Computed values

DFT (r2SCAN) predicts that Ti4V2Al3C3 (C2/c) has an elastic tensor component C46 of -0.1 GPa.
DFT (r2SCAN) gives recoil-free γ-ray resonance absorption by iridium-193 in HfIr4Sn6 (I-42m) an Ir isomer shift δ (vs. Ir metal) of -0.64 mm/s.
DFT (r2SCAN) gives Zr2NH2 (P-3m1) a density of states at the Fermi energy of 0.33 per eV per atom.
DFT (r2SCAN) predicts that Li2CuAs (P63/mmc) has a density of states at the Fermi energy of 0.084 per eV per atom.